Computed values

Formula; Space group; Method; Mean atomic volume [Å³ per atom]
Pb2MgSeTe2; I4/mmm; r2SCAN meta-GGA; 31.2